TeSe2O6 (space group R3) was studied in r²SCAN+rVV10, where its Vzz(Te) equals 1.05 ×10²¹ V/m² and its ηQ(Te) equals 0.00.
Within r2SCAN, Na2LiCuF6 (sodium lithium copper fluoride) (space group P21/c) is found to have a Vzz(Na) of -0.55 ×10²¹ V/m², a ηQ(Na) of 0.20, an unsigned quadrupole coupling constant (QCC) of Na of 1.38 MHz, a highest-frequency Na NQR line of 0.694 MHz, a Vzz(Li) of -0.02 ×10²¹ V/m² and a ηQ(Li) of 0.58.